First-principles data

formula  symmetry  method  remark  result  expt.
LuCu2Si2  I4/mmm  DFT-PBEsol  -  single-crystal elastic constant C33 231.2 GPa; single-crystal elastic constant C44 92.70 GPa; Poisson's ratio (Hill) 0.259; longitudinal wave velocity of the polycrystalline aggregate 5.373 km s⁻¹; polycrystalline transverse sound velocity 3.064 km s⁻¹; Debye temperature from elastic wave velocities 412.7 K  Debye temperature 376 K (calorimetric, low-temperature limit, low-temperature specific heat)
Al$_{3}$P$_{2}$Sb  I$\bar{4}$m2, no. 119  DFT-PBE  doubtful  electron effective mass m* 0.35 mₑ  -